Calculated properties

- amorphous In-Ga-Zn oxide (In:Ga:Zn = 2:1:3), O atom (bonded to 1 Ga and 3 Zn; to 4 Zn without the defect; 1.74 Å from the defect) at an O vacancy (charge +2; the missing O was bonded to 2 Ga and 1 Zn; nearest metals Ga at 1.4 Å, Zn at 2.2 Å, Ga at 2.5 Å, Zn at 2.7 Å and Zn at 2.8 Å): LAK on r2SCAN geometries (remark: such values missed their lab check; a learned potential made the glass; includes a lasting rearrangement of the glass) quadrupole coupling C_Q of ¹⁷O 4.51 MHz
- an N vacancy with added H near the interface of SiO2 on the polar faces of GaN, 1.3 Å into the GaN from interface 1, the Ga face, (0001), of GaN against SiO2: TASK (remark: one site in one model; a metastable level in HSE06; includes a wider rearrangement of the stack; its depth differs with its charge; the same calculation in HSE06 missed its lab check) transition level above valence band of GaN (+2/+1) 2.30 eV, transition level above valence band of GaN (+1/0) 0.90 eV
- rhombohedral Ga₂O₃ [R3̄c, no. 167], corundum-type structure: r2SCAN (remark: on a k-mesh that may miss the band edges) calculated band gap 3.46 eV [lab value: band gap = 5.1 eV (α, corundum)]
- an extra F atom in amorphous Ti35Si22N43, in one cell, at the most stable site, with nearby atoms Si 1.70, Ti 2.28, Ti 2.61, Ti 2.67 Å away, without zero-point energy: PBEsol on rescaled r2SCAN geometries (remark: not checked against measurements; a site's energy may be too low, if the glass itself settled; a most stable site has a host atom moved to another place, and a lower one may have been missed; a learned potential made the glass) solution energy at the most stable site (per atom, from F2 gas) -4.54 eV
- a-InGaZnO (In:Ga:Zn = 4:1:1), Ga atom (bonded to 4 O; to 5 O without the defect; 3.94 Å from the defect) at an O vacancy (charge +2; the missing O was bonded to 3 In and 1 Ga; nearest metals Ga at 2.3 Å, In at 2.6 Å, In at 2.6 Å, In at 2.6 Å and Zn at 2.7 Å): r2SCAN (remark: such values missed their lab check; a learned potential made the glass) quadrupole coupling C_Q of ⁷¹Ga 24.7 MHz, field-gradient asymmetry η 0.32
- antiferrodistortive O₃SrTi, substitutional Ru on the Ti site, net spin 3 μB at charge +1 and 2 μB at charge 0: HSE06 + one-dimensional multiphonon theory (remark: the carrier changes its orbital on the way; depends on the cell's size; may include a distortion of the host itself; from an extrapolated curve; other routes probably dominate; such values missed their lab check badly, and real capture can be far faster) direct multiphonon capture cross-section at 300 K (electron capture at charge +1) 6.6e-16 cm², direct multiphonon capture cross-section at 150 K (electron capture at charge +1) 7.5e-16 cm², direct multiphonon capture cross-section at 450 K (electron capture at charge +1) 7.1e-16 cm², direct multiphonon capture coefficient at 300 K (electron capture at charge +1) 7.6e-09 cm³/s, activation energy of the capture cross-section near 300 K (electron capture at charge +1) 0.00 eV
- NiAl [Pm-3m], interstitial He, another low site, He next to 2 Ni and 4 Al, 1.43 Å from the nearest ideal Ni site: r2SCAN+rVV10 on rescaled r2SCAN geometries (remark: not checked against measurements) relative energy (above r2SCAN's most stable site, which has He next to 1 Ni and 1 Al; without zero-point energy) 0.02 eV
- orthorhombic N₂OSi₂ [Cmc2₁, no. 36], substitutional Co on the Si site, charge +1, spin 3, about C1 symmetry, nucleus: Si with 1 O at 1.61 Å and 3 N at 1.71 to 1.75 Å, 3.09 Å from the atom with the most spin: r2SCAN on HSE06 geometries net spin on the atom (in its Voronoi cell) 0.009 electrons
- bare wurtzite ZnO(10-10), F atom (bonded to Mo; F-Mo 1.83 Å; one of 2 alike) of intact adsorbed MoF6, coverage 0.75 per nm²: r2SCAN ΔSCF on r2SCAN+rVV10 geometries (remark: its lab check passed, but had no case like this; at best metastable, as a reacted form is lower; a bond of the surface opens; less sure, as electrons probably drifted into a level that the hole pulls down) core-level F 1s binding energy (from the vacuum level of the adsorbate-free surface, calibrated to one measured line) 690.11 eV
- pristine InP (110) facet, C atom (in CH3; bonded to 3 H, and to P of the surface) of reacted InMe3 (split into C2H6In (on In and P) and CH3 (on P)), coverage 0.68 per nm²: HSE06 ΔSCF on r2SCAN+rVV10 geometries (remark: its lab check passed, but had no case like this; other products may be lower) core-level C 1s binding energy (from the vacuum level of the adsorbate-free surface, calibrated to one measured line) 289.56 eV
- rutile GeO2 [P42/mnm], Ir on Ge's site, net spin 1 μB at charge 0 and 0 μB at charge -1: HISS mass-weighted displacement ΔQ between the charge states (0/-1) 0.82 amu^½ Å, largest displacement of an atom between the charge states (0/-1) 0.06 Å
- zinc-blende GaP [F-43m], Cr on Ga's site, charge -2, spin 5/2, about Td symmetry, nucleus: Cr with 4 P at 2.40 Å, part of the defect and with the most spin: DD-PBE0 on HSE06 geometries (remark: not checked against measurements) quadrupole coupling eQVzz/h of ⁵³Cr 0.00 MHz